According to r2SCAN+rVV10, O adsorbed on clean Ge(100)-p(2×2) with tilted dimers, 12.5 atoms/nm² (1.28 nm² cell) (remark: a rebuilt layer, which a real surface needn't reach; from a provisional projection) has an average back-bond ICOHP to Ge before surface modification (bonds that stay intact, surface Ge that receives 2 added O) of -4.79 eV and a bond-averaged ICOHP for intact back bonds from surface Ge with 2 added O to neighboring Ge, after modification of -5.32 eV.